Calculations on Sc₃GaN (Pm3̄m) with LDA yield a bulk modulus of 129 GPa.
Calculations on Cd₃HgBi₄As₄ (P3m1) with PBEsol yield a bulk modulus of 45 GPa.